compound & symmetry & system & theory & result \\
\hline
Zn2SnO4 & P4122 & interstitial Ag & r2SCAN meta-GGA & Bader charge of the Ag atom (defect charge +2) 0.90 e; Bader charge of the Ag atom (defect charge +1) 0.60 e \\
monoclinic HfO2 & P21/c & Ag on Hf's site & r2SCAN meta-GGA & Bader charge of the Ag atom (defect charge +1) 1.23 e \\